Calculated properties

* Ni₃Te (I4/mmm): r2SCAN meta-GGA (remark: the magnetic order is undecided) maximum on-site magnetic moment 1.06 Bohr magnetons, magnetic polarization J 0.00 T, abs(P(E_F)) 0.00 %, energy change from FM to the most stable non-FM ordering -1 meV per magnetic atom
* ScCuBa₂O₃Te (P4/nmm): HSE06+D3 formation enthalpy -2.61 eV/atom
* AlNi₂NaO₆ (Pmm2): r2SCAN+U+rVV10 atomic volume 11.1 Å3/atom
* K₂Si₂O₅ (dipotassium disilicate) (Cmme): HSE06 hybrid DFT computed energy band gap 5.95 eV